Simulation summary

WC run on antifluorite dirubidium telluride [#225] finished: cell volume per atom = 50.7 A^3/atom
AM05 run on hexagonal Hg2La [#191], -3% isotropic strain within the (0001) plane finished: density of electronic states g(E) within roughly 0.2 eV on either side of the Fermi level = 0.871 states/eV per atom, mean magnitude of the group velocity on the Fermi surface = 4.247 10⁵ m/s, direction-averaged in-plane stress σip (positive for tension) = -6.739 GPa
PET-OMAD-S (machine-learned potential) run on rhombohedral AsK4PZn [#160] finished: cell volume per atom = 34.3 A^3/atom
rev-vdW-DF2 run on Ta3NbC4 [Cmmm], -1% uniaxial strain along [010] finished: cell volume per atom = 11.0 A^3/atom
HSE06@PBE run on monoclinic ordered PbGeSeTe0.5S0.5 [#6] finished: computed smallest valence-to-conduction band gap at the same k-point = 0.822 eV
MACE-MPA-0 (machine-learned potential) run on Mg2Sn3O5 [I-4m2] finished: cell volume per atom = 18.0 A^3/atom
revTPSS run on Ba2ZrTiO6 [P4/mmm], +3% biaxial strain in the (100) plane finished: electron effective mass m* = 0.62 m_0
SCAN run on monoclinic NbO10Ta2V [#6], -0.75% [001] uniaxial strain finished: computed smallest valence-to-conduction band gap at the same k-point = 1.946 eV
DFT (PBE) run on bcc gold finished: density of electronic states g(E) within roughly 0.2 eV on either side of the Fermi level = 0.294 states/eV per atom, mean magnitude of the group velocity on the Fermi surface = 13.70 10⁵ m/s, C11 = 135.6 GPa, C12 = 145.1 GPa, C44 = 56.62 GPa
PET-OMAD-S (machine-learned potential) run on YIn2AlN4 [I-4m2] finished: cell volume per atom = 12.1 A^3/atom
MS2 run on monoclinic B8MnW [#10] (remark: doubtful: it includes the strain energy of another functional's geometry) finished: ΔEf = -0.11 eV atom⁻¹
rSCAN run on orthorhombic zinc germanium dinitride [#33] finished: electron effective mass m* = 0.18 m_0
PET-MAD-S 1.6 (machine-learned potential) run on Na2LiScF6 [Fm-3m] (remark: without LO-TO splitting) finished: maximum zone-center phonon frequency (no LO-TO splitting) = 579 cm-1
revTPSS run on monoclinic CGe4Si3 [#6] finished: density of electronic states g(E) within roughly 0.2 eV on either side of the Fermi level = 0.162 states/eV per atom
DFT (PBE) run on monoclinic CoNiSi4 [#12] finished: cell volume per atom = 13.0 A^3/atom
DFT (PBEsol) run on orthorhombic CuGa2Sn [#25] finished: volumetric mass density = 7.442 g/cc, mean distance to the closest neighbouring atom = 2.735 angstrom, unit-cell edge length a = 3.046 angstrom, unit-cell parameter b = 3.069 angstrom, c-axis lattice parameter = 7.677 angstrom, mean distance between the Ga site and its first-shell neighbors = 2.972 angstrom
DFT (PBE) run on hexagonal InPbSi [#194] finished: cell volume per atom = 25.2 A^3/atom
PBE+D3(BJ) run on orthorhombic ordered Mo0.75W0.25S2 [#44], +1.5% [001] uniaxial strain finished: d_max from S to its first coordination shell = 2.419 angstrom, mean transverse strain ε_trans = -0.260 %
DFT (PBE) run on orthorhombic ordered Ta5Ge1.5Si1.5 [#42], +1% [100] uniaxial strain finished: density of electronic states g(E) within roughly 0.4 eV on either side of the Fermi level = 0.384 states/eV per atom, strain energy per atom = 1.337 meV atom⁻¹, stress along the uniaxial loading direction (positive for tension) = 2.777 GPa
DFT (PBE) run on tetragonal CoRuTaTi [#99], +3% isotropic strain within the (110) plane finished: unit-cell edge length a = 3.083 angstrom, c-axis lattice parameter = 6.363 angstrom, volumetric mass density = 10.69 g/cc, mean distance to the closest neighbouring atom = 2.621 angstrom, minimum distance from Ta to its nearest neighbors = 2.654 angstrom, d_max from Ta to its first coordination shell = 3.259 angstrom
GW (G0W0 from PBE) run on tetragonal ordered Si0.75Ge0.25 [#115] finished: computed bandgap energy = 0.88 eV
DFT (PBEsol) run on monoclinic lithium nickelate [#12], +3% isotropic strain within the (100) plane finished: cell volume per atom = 8.5 A^3/atom
DFT (PBEsol) run on rhombohedral ordered In0.6Ga0.4Sb [#160], +1.5% isotropic strain within the (0001) plane finished: unit-cell edge length a = 4.564 angstrom, c-axis lattice parameter = 54.71 angstrom, volumetric mass density = 5.515 g/cc, mean distance to the closest neighbouring atom = 2.735 angstrom, minimum distance from In to its nearest neighbors = 2.808 angstrom, d_max from In to its first coordination shell = 2.825 angstrom
r2SCAN meta-GGA run on hexagonal Bi2CCa3Ti [#187] finished: density of electronic states g(E) within roughly 0.4 eV on either side of the Fermi level = 0.578 states/eV per atom